Computed values

hexagonal InO7ScZn4 (space group P6_3/mmc), biaxially strained by +2% in the (0001) plane by PBE => me* 0.20 m_0
SSb2Te2, sheet, biaxial in-plane strain ε = +1.5% by PBEsol => avg. NN distance rNN 2.899 Å, thickness d from the bottommost to the topmost atom 6.987 Å, minimum first-shell distance around Sb 2.703 Å, longest center-to-vertex distance in the Sb coordination polyhedron 3.137 Å
hexagonal ordered Ga0.25Sc0.75N (space group P-6m2) by PBE => calculated energy band gap 1.21 eV
monoclinic CrGa4 (space group C2/m), (001) biaxial strain, ε∥ = +2%, ε⊥ = 0 by PET-OMat-S (machine-learned potential) (remark: doubtful: it relaxed to a cell whose proportions differ from the given one's by over 8%) => E_strain 7.188 meV atom⁻¹, average in-plane normal stress (+ tensile, − compressive) 3.009 GPa
trigonal ordered Sn0.5Ge0.5 (space group P-3m1) by SCAN => mean atomic volume 28.8 A^3/atom
antifluorite lithium telluride by PBE => me* 0.36 m_0
Ge5Si9 (space group C2), +0.8% biaxial strain in the (001) plane by Tersoff (force field) => mean atomic volume 21.1 A^3/atom
monoclinic PtS4Zr (space group P2/m), (100) biaxial strain, ε∥ = -4.5%, ε⊥ = 0 by PBE+rVV10L (remark: doubtful: the gap is so narrow that the bands may be inverted) => hole effective mass (harmonic mean over directions) 0.454 m_0